First-principles data

* tetragonal intermetallic Ti3Co2Rh [P4/mmm]: r2SCAN CIELAB lightness L* 75, CIELAB a* (+ red, − green) 0.00, CIELAB yellow-blue coordinate b* -3, CIELAB chroma C* 3
* tetragonal intermetallic Zr2Rh2Sn [P4/mbm]: r2SCAN incompressibility 158 GPa
* delta-plutonium: r2SCAN absorptive part of the interband relative permittivity at 0.5 eV 80, absorptive part of the interband relative permittivity at 0.75 eV 78, absorptive part of the interband relative permittivity at 1 eV 112, absorptive part of the interband relative permittivity at 1.25 eV 63, absorptive part of the interband relative permittivity at 1.5 eV 46, absorptive part of the interband relative permittivity at 2 eV 36
* Ca2Au3Zn4Sn [P-4m2]: r2SCAN plasma energy ħω_p 5.33 eV, Fermi-surface rms average of vF 7.21 ×10⁵ m/s, ρ0 × λ 13.5 ×10⁻¹⁶ Ω m², lowest plasma frequency ωp 2.91 eV, largest principal plasma frequency 6.20 eV, ρλ product along the best axis 10.2 ×10⁻¹⁶ Ω m²